First-principles data

formula	symmetry	system	method	remark	result
trigonal InGaAlN3	P3m1, no. 156	-	r2SCAN	-	wavenumber of the lowest-lying optical phonon at the Brillouin zone centre (negative if imaginary) 96.44 cm-1
ZrTiSn2Se2	P4mm	-	SOGGA	-	wavenumber of the lowest-lying optical phonon at the Brillouin zone centre (negative if imaginary) 74.90 cm-1
tetragonal KIn3P2Te2	P-4m2, no. 115	-	r2SCAN	-	wavenumber of the lowest-lying optical phonon at the Brillouin zone centre (negative if imaginary) 14.78 cm-1
Ti3Cu5Al2	P4/mmm	-	SevenNet-0 (machine-learned potential)	-	wavenumber of the lowest-lying optical phonon at the Brillouin zone centre (negative if imaginary) 49.15 cm-1
SeF6	Im-3m	at 6 GPa	HSE06+D3	-	wavenumber of the lowest-lying optical phonon at the Brillouin zone centre (negative if imaginary) -97.77 cm-1
Ti2Au2AlGa	P-4m2	-	PET-OMat-S (machine-learned potential)	-	wavenumber of the lowest-lying optical phonon at the Brillouin zone centre (negative if imaginary) 92.96 cm-1
orthorhombic BaAuO2	Cmmm, no. 65	-	SevenNet-0 (machine-learned potential)	-	wavenumber of the lowest-lying optical phonon at the Brillouin zone centre (negative if imaginary) 19.85 cm-1
orthorhombic RbNaTa2O6	Amm2, no. 38	-	SevenNet-0 (machine-learned potential)	-	wavenumber of the lowest-lying optical phonon at the Brillouin zone centre (negative if imaginary) 54.38 cm-1
Fe4Ir2GaSi	P-4m2	-	PET-OMat-S (machine-learned potential)	-	wavenumber of the lowest-lying optical phonon at the Brillouin zone centre (negative if imaginary) 88.81 cm-1
Ta4Sb2AsP	P-3m1	-	SevenNet-0 (machine-learned potential)	-	wavenumber of the lowest-lying optical phonon at the Brillouin zone centre (negative if imaginary) 43.63 cm-1
LaAlO	P4/nmm	-	r2SCAN	-	wavenumber of the lowest-lying optical phonon at the Brillouin zone centre (negative if imaginary) 49.99 cm-1
tetragonal LiTiPb2O6	I4/m, no. 87	-	MACE-MPA-0 (machine-learned potential)	-	wavenumber of the lowest-lying optical phonon at the Brillouin zone centre (negative if imaginary) -192.8 cm-1
trigonal YZn2O6	P-31m, no. 162	-	PET-OMat-S (machine-learned potential)	doubtful: it relaxed to a cell whose proportions differ from the given one's by over 8%	wavenumber of the lowest-lying optical phonon at the Brillouin zone centre (negative if imaginary) 59.32 cm-1
t-elemental selenium	-	under uniaxial strain of +3% in the [11-20] direction	r2SCAN+D3(BJ)	-	wavenumber of the lowest-lying optical phonon at the Brillouin zone centre (negative if imaginary) 104.8 cm-1
tetragonal Sr2PdH4	I4/mmm, no. 139	-	LDA	-	wavenumber of the lowest-lying optical phonon at the Brillouin zone centre (negative if imaginary) 98.83 cm-1
CuGaSeTe	R3m	-	PET-OMat-S (machine-learned potential)	-	wavenumber of the lowest-lying optical phonon at the Brillouin zone centre (negative if imaginary) 40.39 cm-1
trigonal Co6NiTi2Si2	P3m1, no. 156	-	SevenNet-l3i5 (machine-learned potential)	-	wavenumber of the lowest-lying optical phonon at the Brillouin zone centre (negative if imaginary) 66.06 cm-1
orthorhombic Mg5Ag6Al	Immm, no. 71	-	PBEsol	-	wavenumber of the lowest-lying optical phonon at the Brillouin zone centre (negative if imaginary) 43.27 cm-1
cubic Ca2AlTaO6	Fm-3m, no. 225	-	PBEsol	-	wavenumber of the lowest-lying optical phonon at the Brillouin zone centre (negative if imaginary) -195.2 cm-1; one-third of the trace of the high-frequency dielectric tensor 4.430; strong optical absorption onset E_onset at 10 μm⁻¹ 4.445 eV; power reflection coefficient at 589 nm 14.98 %; n at 589 nm 2.263; extinction coefficient k at 589 nm 0.000
tetragonal Mg2SiTe4	I-42m, no. 121	-	SevenNet-l3i5+D3(BJ) (machine-learned potential)	-	wavenumber of the lowest-lying optical phonon at the Brillouin zone centre (negative if imaginary) 56.58 cm-1
tetragonal TiMn2Ga	P4/mmm, no. 123	-	MACE-MPA-0 (machine-learned potential)	-	wavenumber of the lowest-lying optical phonon at the Brillouin zone centre (negative if imaginary) 154.8 cm-1
monoclinic NiAgRu3	Cm, no. 8	-	MACE-MPA-0 (machine-learned potential)	-	wavenumber of the lowest-lying optical phonon at the Brillouin zone centre (negative if imaginary) 102.1 cm-1
rhombohedral HfTaV2O6	R3, no. 146	-	MACE-MPA-0 (machine-learned potential)	not the ground state	wavenumber of the lowest-lying optical phonon at the Brillouin zone centre (negative if imaginary) 124.9 cm-1
tetragonal Sc5RhCu4	P4/mmm, no. 123	-	PET-OMAD-S (machine-learned potential)	-	wavenumber of the lowest-lying optical phonon at the Brillouin zone centre (negative if imaginary) 61.36 cm-1
monoclinic MgMn2Zn3S2Se4	Cm, no. 8	-	PET-OMat-S+D3(BJ) (machine-learned potential)	-	wavenumber of the lowest-lying optical phonon at the Brillouin zone centre (negative if imaginary) 40.17 cm-1
hexagonal SiHBr3	P63, no. 173	under an applied pressure of 2 GPa	r2SCAN+D3(BJ)	-	wavenumber of the lowest-lying optical phonon at the Brillouin zone centre (negative if imaginary) 49.44 cm-1
hexagonal NbMoN2	P-6m2, no. 187	-	PET-OMat-S (machine-learned potential)	-	wavenumber of the lowest-lying optical phonon at the Brillouin zone centre (negative if imaginary) 177.3 cm-1
tetragonal Sr4CuAuSb2	P4/mmm, no. 123	-	PBEsol+D3(BJ)	-	wavenumber of the lowest-lying optical phonon at the Brillouin zone centre (negative if imaginary) 39.32 cm-1
Ni8AuCoSn2	P3m1	-	MACE-MPA-0 (machine-learned potential)	-	wavenumber of the lowest-lying optical phonon at the Brillouin zone centre (negative if imaginary) 43.12 cm-1
orthorhombic Hg6SSe2Te3	Pmm2, no. 25	-	PBEsol	-	wavenumber of the lowest-lying optical phonon at the Brillouin zone centre (negative if imaginary) 16.17 cm-1
NbCo2Sb	Fm-3m	-	MACE-MPA-0 (machine-learned potential)	-	wavenumber of the lowest-lying optical phonon at the Brillouin zone centre (negative if imaginary) -78.15 cm-1
orthorhombic C6H2Br2N2O	P212121, no. 19	under an applied pressure of 1 GPa	PET-OMat-S+D3(BJ) (machine-learned potential)	-	wavenumber of the lowest-lying optical phonon at the Brillouin zone centre (negative if imaginary) 14.71 cm-1